Calculated properties

| Crystal | Symmetry | Case | Theory | Remark | Result | observed |
|---|---|---|---|---|---|---|
| stannite Ag2ZnSiSe4 | I-42m | - | HSE12s | - | computed direct gap E_g,dir 1.624 eV | - |
| Mg6TeSe5 | C2/m, #12 | - | HSE12s | - | computed direct gap E_g,dir 1.759 eV | - |
| 15R-ZnS | - | +1.5% uniaxial strain along [0001], other dimensions held | vdW-DF-C09 | - | computed direct gap E_g,dir 2.134 eV | unstrained ZnS (β, F-43m): band gap 3.6 eV (0 K) |
| AgAlS2 | R-3m, #166 | - | hybrid DFT (HSE06) | - | computed direct gap E_g,dir 3.203 eV; hole conductivity effective mass (directional harmonic mean) 0.624 mₑ | AgAlS2 (chalcopyrite, I-42d): band gap 3.13 eV |
| Al2B3As3Sb2 | Imm2 | - | hybrid DFT (HSE06) | doubtful | computed direct gap E_g,dir 0.222 eV | - |
| orthorhombic SiSe2 | Ibam | -3% biaxial strain in the (001) plane | GLLB-SC | - | computed direct gap E_g,dir 3.336 eV | - |
| GeTi3O8 | P2/m, #10 | - | GW (G0W0 from PBE) | - | computed direct gap E_g,dir 3.123 eV | - |
| wurtzite AlN | P63mc | - | MS2 | - | computed direct gap E_g,dir 4.623 eV | band gap 6.1 eV |